Calculated properties

1. Ag2GaBS4 (I-4): r²SCAN0 ΔEf -0.6 eV atom⁻¹
2. InSCl (P21/c): DFT-HSE06 calculated band gap Eg 3.4 eV